Q: What does GGA-PBEsol give for Mg3ZnSi4O12 [C2, #5]?
A: The excess enthalpy over a mechanical mixture of Ibam ZnSiO3 and Ibam MgSiO3 is -2.199 meV per atom.